DFT results

With r2SCAN on HSE06 geometries, we obtain for N on the O site neighboring F on the O site in zirconium silicate (I4<sub>1</sub>/amd) (charge +1, spin 1/2, about Cs symmetry, nucleus: Zr with 6 O at 2.07 to 2.25 Å, 1 N at 2.22 Å and 1 F at 2.61 Å, 2.22 Å from the atom with the most spin) (remark: the isotropic part lacks core polarization; in a test radical the isotropic part was over 25% off the all-electron value) a ⁹¹Zr anisotropic hyperfine coupling constant b (A∥ = a + 2b) of 1.16 MHz. Calculations on C on O's site next to Si on Zr's site in monoclinic ZrO2 (P21/c) (charge -1, spin 1/2, on the O site with 4 Zr at a mean 2.21 Å, about C1 symmetry, nucleus: Zr with 6 O at 2.04 to 2.30 Å and 1 C at 2.38 Å, 2.38 Å from the atom with the most spin) with PBEsol on HSE06 geometries (remark: this charge is never the stable one; the isotropic part lacks core polarization) yield a ⁹¹Zr anisotropic hyperfine coupling constant b (A∥ = a + 2b) of -10.7 MHz. With r2SCAN on HSE06 geometries, we obtain for Sr on the Hf site neighboring C on the O site in ordered Hf<sub>0.5</sub>Zr<sub>0.5</sub>O<sub>2</sub> (Pc) (polar orthorhombic phase, Hf and Zr in alternate (001) planes, charge +1, spin 1/2, on the O site with 2 Hf and 2 Zr at a mean 2.19 Å, about C1 symmetry, nucleus: Zr with 6 O at 2.03 to 2.31 Å and 1 C at 2.28 Å, 2.28 Å from the atom with the most spin) (remark: this charge is never the stable one; the isotropic part lacks core polarization; in a test radical the isotropic part was over 25% off the all-electron value) a ⁹¹Zr anisotropic hyperfine coupling constant b (A∥ = a + 2b) of -11.8 MHz. Calculations on Zr on the Hf site neighboring Nb on the Hf site in monoclinic hafnium oxide (charge -1, spin 1, about C1 symmetry, nucleus: Zr with 7 O at 1.99 to 2.28 Å, part of the defect, 3.92 Å from the atom with the most spin) with DD-PBE0 on HSE06 geometries (remark: hardly checked against measurements for such a metal; the isotropic part lacks core polarization) yield a ⁹¹Zr anisotropic hyperfine coupling constant b (A∥ = a + 2b) of 0.41 MHz.